Ca3SbTe [No. 64]
functional: r2SCAN+rVV10
ratio of bulk modulus to shear modulus: 1.50
speed of sound (longitudinal): 4.31 km/s
transverse sound velocity: 2.56 km/s
mean sound speed: 2.84 km/s
Debye temperature: 267 K
glass limit of κ_lat: 0.52 W/(m·K)

zirconium germanide Zr3Ge [No. 86]
functional: DFT (r2SCAN)
remark: metallic, and in good metals electrons carry most of the heat
ratio of bulk modulus to shear modulus: 2.03
speed of sound (longitudinal): 5.30 km/s
transverse sound velocity: 2.89 km/s
mean sound speed: 3.23 km/s
Debye temperature: 348 K
glass limit of κ_lat: 0.81 W/(m·K)

AlVO3 [Pnma]
functional: r2SCAN+U
ratio of bulk modulus to shear modulus: 1.81
speed of sound (longitudinal): 9.43 km/s
transverse sound velocity: 5.32 km/s
mean sound speed: 5.92 km/s
Debye temperature: 851 K
glass limit of κ_lat: 2.6 W/(m·K)

Na2Cd2TeO6 [C2/m]
functional: DFT (r2SCAN)
ratio of bulk modulus to shear modulus: 2.06
speed of sound (longitudinal): 4.52 km/s
transverse sound velocity: 2.46 km/s
mean sound speed: 2.74 km/s
Debye temperature: 341 K
glass limit of κ_lat: 0.92 W/(m·K)

phase Egg (AlSiO4H)
functional: DFT (r2SCAN)
ratio of bulk modulus to shear modulus: 1.21
speed of sound (longitudinal): 8.91 km/s
transverse sound velocity: 5.58 km/s
mean sound speed: 6.15 km/s
Debye temperature: 927 K
glass limit of κ_lat: 2.9 W/(m·K)

manganese gold zinc nitride Mn4AuZnN2 [No. 38]
functional: DFT (r2SCAN)
remark: metallic, and in good metals electrons carry most of the heat
ratio of bulk modulus to shear modulus: 1.55
speed of sound (longitudinal): 5.00 km/s
transverse sound velocity: 2.94 km/s
mean sound speed: 3.26 km/s
Debye temperature: 420 K
glass limit of κ_lat: 1.1 W/(m·K)

Ta3SeI7 [No. 186]
functional: r2SCAN+rVV10
ratio of bulk modulus to shear modulus: 1.61
speed of sound (longitudinal): 2.80 km/s
transverse sound velocity: 1.63 km/s
mean sound speed: 1.81 km/s
Debye temperature: 172 K
glass limit of κ_lat: 0.34 W/(m·K)

copper magnesium iron oxide Cu3MgFe2O8 [No. 166]
functional: r2SCAN+U
remark: metallic, and in good metals electrons carry most of the heat
ratio of bulk modulus to shear modulus: 3.11
speed of sound (longitudinal): 7.13 km/s
transverse sound velocity: 3.38 km/s
mean sound speed: 3.81 km/s
Debye temperature: 523 K
glass limit of κ_lat: 1.6 W/(m·K)

intermetallic Sr4Pd3Cu [No. 25]
functional: DFT (r2SCAN)
remark: metallic, and in good metals electrons carry most of the heat
ratio of bulk modulus to shear modulus: 2.00
speed of sound (longitudinal): 3.44 km/s
transverse sound velocity: 1.88 km/s
mean sound speed: 2.10 km/s
Debye temperature: 207 K
glass limit of κ_lat: 0.44 W/(m·K)

silver gold telluride Ag3AuTe2 [No. 2]
functional: r2SCAN+rVV10
remark: metallic, and in good metals electrons carry most of the heat
ratio of bulk modulus to shear modulus: 2.53
speed of sound (longitudinal): 2.36 km/s
transverse sound velocity: 1.20 km/s
mean sound speed: 1.34 km/s
Debye temperature: 140 K
glass limit of κ_lat: 0.32 W/(m·K)

iron boride Fe4B3 [No. 15]
functional: DFT (r2SCAN)
remark: metallic, and in good metals electrons carry most of the heat
ratio of bulk modulus to shear modulus: 1.45
speed of sound (longitudinal): 7.58 km/s
transverse sound velocity: 4.55 km/s
mean sound speed: 5.03 km/s
Debye temperature: 730 K
glass limit of κ_lat: 2.2 W/(m·K)

MgZr2Ni2 [P4/mbm]
functional: DFT (r2SCAN)
remark: metallic, and in good metals electrons carry most of the heat
ratio of bulk modulus to shear modulus: 2.43
speed of sound (longitudinal): 5.38 km/s
transverse sound velocity: 2.77 km/s
mean sound speed: 3.10 km/s
Debye temperature: 359 K
glass limit of κ_lat: 0.92 W/(m·K)